Simulation summary

r2SCAN+rVV10 gives an isolated slab with 6 metal-atom layers built from bulk ferroelectric Pca21 ZrO₂ in the (001) orientation (polar axis c, with 2 × (OH⁻ added on the positive face and H⁺ added on the negative face) per 27 Å² cell, faces named by its polarization as cut) (remark: not checked against measurements; the film left that phase as it relaxed, and what it became depends on the search) a layer-averaged cation Bader charge (cation layer 1, numbered from the positive face of the polarisation) of 2.65 e, a layer-averaged cation Bader charge (cation layer 2, numbered from the positive face of the polarisation) of 2.67 e, a layer-averaged cation Bader charge (cation layer 3, numbered from the positive face of the polarisation) of 2.67 e, a layer-averaged cation Bader charge (cation layer 4, numbered from the positive face of the polarisation) of 2.67 e, a layer-averaged cation Bader charge (cation layer 5, numbered from the positive face of the polarisation) of 2.67 e and a layer-averaged cation Bader charge (cation layer 6, numbered from the positive face of the polarisation) of 2.65 e.
r2SCAN+rVV10 gives an unsupported 8-cation-layer Hf₀.₅Zr₀.₅O₂ (001) slab cleaved from the monoclinic P21/c phase (Hf and Zr in alternate planes, bare) (remark: not checked against measurements) an average cation Bader charge in cation layer 1 (counted from the surface with the higher vacuum level) of 2.60 e, an average cation Bader charge in cation layer 2 (counted from the surface with the higher vacuum level) of 2.66 e, an average cation Bader charge in cation layer 3 (counted from the surface with the higher vacuum level) of 2.66 e, an average cation Bader charge in cation layer 4 (counted from the surface with the higher vacuum level) of 2.66 e, an average cation Bader charge in cation layer 5 (counted from the surface with the higher vacuum level) of 2.66 e and an average cation Bader charge in cation layer 6 (counted from the surface with the higher vacuum level) of 2.66 e.